First-principles data

| compound | space group | functional | lowest ω_opt(Γ) (< 0 if imaginary) [cm^-1] |
|---|---|---|---|
| Y6MoO12 | R-3 | PET-OMat-S (machine-learned potential) | 109.8 |